Q: What does r2SCAN ΔSCF on r2SCAN+rVV10 geometries give for a surface Ge atom (bonded to 3 Ge, and to S of the adsorbate; 0.6 Å below the adsorbate-free surface's top heavy atom) beside intact adsorbed EtSH on pristine p(2×2)-reconstructed Ge(100) with buckled dimers (0.78 nm⁻² coverage) (remark: its lab check passed, but had no case like this; a 3p hole stands in for the 3d one)?
A: The core-level Ge 3d5/2 binding energy (from the vacuum level of the adsorbate-free surface, calibrated to one measured line) is 34.11 eV, the core-level Ge 3d5/2 binding-energy shift (relative to the substrate's own line) is 0.31 eV, the initial-state part of the Ge 3d5/2 shift (relative to the substrate's own line) is 0.21 eV and the final-state (screening) part of the Ge 3d5/2 shift (relative to the substrate's own line) is 0.10 eV.

Task: estimate the PBEsol ΔSCF on r2SCAN+rVV10 geometries result for a Ge atom (in GeH3; bonded to 3 H, and to 3 Mo of the surface) of reacted GeH4 (split into GeH3 (on Mo) and H (on Mo)) on Mo(110) surface with a 1/2 ML (2×1) oxygen overlayer in threefold sites (0.89 nm⁻² coverage) (remark: its lab check passed, but had no case like this; a 3p hole stands in for the 3d one; other products may be lower).
Answer: core-level Ge 3d5/2 binding energy (from the Fermi level, calibrated to one measured line) 29.23 eV

Q: What does HSE06 ΔSCF on r2SCAN+rVV10 geometries give for a Ge atom (bonded to 2 Cl, and to O of the surface) of intact adsorbed GeCl2 on hydroxylated α-Al2O3 (0001) facet with bridge-bonded OH at a surface concentration of 15.3/nm² (0.73 nm⁻² coverage) (remark: its lab check passed, but had no case like this; a 3p hole stands in for the 3d one)?
A: The core-level Ge 3d5/2 binding energy (from the vacuum level of the adsorbate-free surface, calibrated to one measured line) is 35.48 eV.

Q: What does HSE06 ΔSCF on r2SCAN+rVV10 geometries give for a surface Ge atom (bonded to 5 O; 1.5 Å below the surface's top heavy atom; one of 6 alike) of bare rutile-phase GeO2 (110) substrate (remark: its lab check passed, but had no case like this; a 3p hole stands in for the 3d one; less sure, as electrons probably drifted into a level that the hole pulls down)?
A: The core-level Ge 3d5/2 binding energy (from the vacuum level, calibrated to one measured line) is 39.45 eV and the core-level Ge 3d5/2 binding-energy shift (relative to the substrate's own line) is 0.71 eV.

Task: estimate the r2SCAN ΔSCF on r2SCAN+rVV10 geometries result for a surface Ge atom (bonded to H, 2 Ge and Si, and to Mo of the adsorbate; 1.7 Å below the adsorbate-free surface's top heavy atom) beside reacted MoO2Cl2 (split into Cl2MoO (on Ge and H) and O (on Ge and Si)) on Si0.5Ge0.5(100) with OH and H coadsorbed at the Si and Ge sites, respectively, of every dimer, on alternate sides of the row (0.82 nm⁻² coverage) (remark: its lab check passed, but had no case like this; one random arrangement of the alloy; a 3p hole stands in for the 3d one; other products may be lower).
Answer: core-level Ge 3d5/2 binding energy (from the vacuum level of the adsorbate-free surface, calibrated to one measured line) 33.45 eV, core-level Ge 3d5/2 binding-energy shift (relative to the substrate's own line) 0.13 eV, initial-state part of the Ge 3d5/2 shift (relative to the substrate's own line) 0.07 eV and final-state (screening) part of the Ge 3d5/2 shift (relative to the substrate's own line) 0.06 eV

Task: estimate the PBEsol ΔSCF on r2SCAN+rVV10 geometries result for a Ge atom (bonded to 4 F) of gaseous germanium tetrafluoride (GeF4) (isolated molecular species) (remark: a 3p hole stands in for the 3d one).
Answer: core-level Ge 3d5/2 binding energy (from the vacuum level, calibrated to one measured line) 40.90 eV and core-level Ge 3d5/2 binding-energy shift (relative to Ge bonded to 4 H in gaseous GeH4) 4.05 eV

Task: estimate the PBEsol ΔSCF on r2SCAN+rVV10 geometries result for a Ge atom (bonded to 4 Cl, and to N of the surface) of intact adsorbed GeCl4 on β-Si3N4(0001) (6.0 NH2/nm², 6.0 NH/nm²) (0.67 nm⁻² coverage) (remark: its lab check passed, but had no case like this; a 3p hole stands in for the 3d one; a bond of the surface opens).
Answer: core-level Ge 3d5/2 binding energy (from the vacuum level of the adsorbate-free surface, calibrated to one measured line) 35.28 eV

Task: estimate the r2SCAN ΔSCF on r2SCAN+rVV10 geometries result for a Ge atom (in ClGe; bonded to Cl, and to 3 Ru of the surface) of reacted GeCl4 (split into ClGe (on Ru) and 3 × Cl (on Ru)) on pristine ruthenium (0001) substrate (0.99 nm⁻² coverage) (remark: its lab check passed, but had no case like this; a 3p hole stands in for the 3d one; other products may be lower).
Answer: core-level Ge 3d5/2 binding energy (from the Fermi level, calibrated to one measured line) 28.88 eV

Q: What does r2SCAN ΔSCF on r2SCAN+rVV10 geometries give for a Ge atom (in GeH3; bonded to 3 H, and to Si and 2 Ni of the surface) of reacted GeH4 (split into GeH3 (on Ni and Si) and H (on Si)) on clean NiSi(010) surface (indexed in Pnma with b as the shortest axis) (0.89 nm⁻² coverage) (remark: its lab check passed, but had no case like this; the thin slab distorts; the surface is metastable, as it has a lower form; a 3p hole stands in for the 3d one; other products may be lower)?
A: The core-level Ge 3d5/2 binding energy (from the Fermi level, calibrated to one measured line) is 29.78 eV.

Task: estimate the r2SCAN ΔSCF on r2SCAN+rVV10 geometries result for a Ge atom (in Cl3Ge; bonded to 3 Cl, and to Co of the surface) of reacted GeCl4 (split into Cl3Ge (on Co and Si) and Cl (on Co and Si)) on pristine CoSi2(111) terminated by a complete Si–Co–Si triple layer (0.91 nm⁻² coverage) (remark: its lab check passed, but had no case like this; a 3p hole stands in for the 3d one; other products may be lower).
Answer: core-level Ge 3d5/2 binding energy (from the Fermi level, calibrated to one measured line) 30.56 eV

Task: estimate the r2SCAN ΔSCF on r2SCAN+rVV10 geometries result for a Ge atom (bonded to 4 Br) of gaseous germanium tetrabromide (GeBr4) (isolated molecular species) (remark: a 3p hole stands in for the 3d one).
Answer: core-level Ge 3d5/2 binding energy (from the vacuum level, calibrated to one measured line) 38.84 eV, core-level Ge 3d5/2 binding-energy shift (relative to Ge bonded to 4 H in gaseous GeH4) 1.99 eV, initial-state part of the Ge 3d5/2 shift (relative to Ge bonded to 4 H in gaseous GeH4) 3.01 eV and final-state (screening) part of the Ge 3d5/2 shift (relative to Ge bonded to 4 H in gaseous GeH4) -1.02 eV

Q: What does HSE06 ΔSCF on r2SCAN+rVV10 geometries give for a Ge atom (bonded to 4 Cl) of gaseous germanium tetrachloride (GeCl4) (isolated molecular species) (remark: a 3p hole stands in for the 3d one)?
A: The core-level Ge 3d5/2 binding energy (from the vacuum level, calibrated to one measured line) is 39.52 eV and the core-level Ge 3d5/2 binding-energy shift (relative to Ge bonded to 4 H in gaseous GeH4) is 2.67 eV.